First-principles data

Task: estimate the PET-OMat-S (machine-learned potential) result for Cr5FeSe3Te3 [P3m1] (-1.5% biaxial strain in the (0001) plane).
Answer: E(ε) − E(0) 2.832 meV/atom and avg. in-plane stress (+ = tension) -1.381 GPa

Q: What does PET-MAD-S 1.6 (machine-learned potential) give for Re2MoO9 [P4/mmm] (-1.2% (001) biaxial strain)?
A: The E(ε) − E(0) is 8.094 meV/atom and the avg. in-plane stress (+ = tension) is -8.434 GPa.

Q: What does revPBE give for BaSrZr2O6 [Imm2] (-3% biaxial strain in the (010) plane, other dimensions held) (remark: doubtful: it includes the strain energy of another functional's geometry)?
A: The E(ε) − E(0) is 83.43 meV/atom.

Q: What does DFT (r2SCAN) give for CdZn3S2Se2 [R3m] (+2.4% (11-20) biaxial strain)?
A: The E(ε) − E(0) is 9.653 meV/atom and the avg. in-plane stress (+ = tension) is 2.819 GPa.

Task: estimate the Stillinger-Weber (force field) result for ordered Cd0.5Zn0.5Se [P-4m2] (+1% (001) biaxial strain).
Answer: E(ε) − E(0) 1.614 meV/atom and avg. in-plane stress (+ = tension) 1.016 GPa

Task: estimate the DFT (PBEsol) result for KCdSb [P4/nmm] (-0.75% uniaxial strain parallel to [110]).
Answer: E(ε) − E(0) 0.194 meV/atom and tension-positive uniaxial stress -0.271 GPa

Task: estimate the PET-OMat-S (machine-learned potential) result for Mg14SnSb [Amm2] (-0.8% (001) biaxial strain).
Answer: E(ε) − E(0) 0.673 meV/atom and avg. in-plane stress (+ = tension) -0.568 GPa

Q: What does DFT (PBE) give for NaCuO [I4/mmm] (-1.2% (001) biaxial strain)?
A: The E(ε) − E(0) is 2.184 meV/atom.